First-principles data

Within r²SCAN+rVV10, an F atom (bonded to Xe) of intact adsorbed XeF2 on a-Al2O3 (7.2 OH/nm²) (coverage 0.90 per nm²) (remark: one small patch, and a learned potential made the glass; the surface is metastable, as it has a lower form; at best metastable, as a reacted form is lower) is found to have a d_F-Xe of 1.95 Å and a z − z(top heavy atom of the adsorbate-free surface) of 1.5 Å.